Computed values

compound, functional, remark, result
reaction Co(EtCp)* → Co* + (EtCp)* on Al/Co-terminated CoAl(110), rev-vdW-DF2, DFT didn't follow the whole path, stretched Co-C bond length in the TS geometry (bond breaking) 3.07 Å; TS imaginary mode frequency with a frozen slab (absolute value) 114 1/cm; net Bader charge of the adsorbate at the transition state -1.31 e; zero-point energy contribution to the forward activation barrier -0.08 eV
reaction Co(EtCp)* → Co* + (EtCp)* on Co(0001), rev-vdW-DF2, the saddle has no imaginary mode on a rigid slab, stretched Co-C bond length in the TS geometry (bond breaking) 2.71 Å; net Bader charge of the adsorbate at the transition state -0.47 e; zero-point energy contribution to the forward activation barrier -0.11 eV